| Formula | Case | Method | Remark | Initial-state In 1s binding-energy shift (relative to its element's mean in the defect-free film) [eV] | Initial-state In 1s binding-energy shift (relative to the same atom without the defect) [eV] |
|---|---|---|---|---|---|
| amorphous InGaZnO₄ quenched at 3 K/ps | In atom (with a share of the trapped electrons; neighbours O at 2.06, 2.11, 2.14 and 2.25 Å; nearest metal Ga at 2.77 Å; 1.98 Å from the defect) at an O vacancy (charge 0; the missing O was bonded to 2 In, 1 Ga and 1 Zn; nearest metals Ga at 1.5 Å, Zn at 1.8 Å, In at 2.0 Å, In at 2.5 Å and Zn at 3.3 Å) | DFT (r2SCAN) | not checked against measurements; a learned potential made the glass; with the core hole its sign may differ | 0.24 | 0.19 |